Calculated properties

BLYP run on CrMn2Ga (space group Fm-3m), +2.4% biaxial strain in the (001) plane (remark: doubtful) finished: calculated band gap = 0.0 eV
r²SCAN+D4 run on AgBrCl (space group P21/m, No. 11), ε_[010] = -1%, uniaxial finished: calculated band gap = 0.0 eV
DFT-LDA run on Al3MoRh2 (space group P4/mmm, No. 123) finished: calculated band gap = 0.0 eV
HSEsol run on Cu3In (space group I4/mmm, No. 139) finished: calculated band gap = 0.0 eV
GGA-PBEsol run on Cu7Ti (space group Fm-3m, No. 225), fixed TiIr7 cell finished: calculated band gap = 0.0 eV
HSE run on ottemannite S3Sn2, (001) plane strained biaxially by -1% finished: calculated band gap = 1.2 eV [lab value: unstrained S3Sn2 (Pnma): band gap 1.1 eV (single crystal, 300 K, indirect, XPS and IPES)]
GGA-PBEsol run on chalcopyrite MgP2Si finished: calculated band gap = 1.1 eV [lab value: band gap 2.03 eV (chalcopyrite)]
r²SCAN run on Sn2S5 (space group C2/m) finished: calculated band gap = 1.0 eV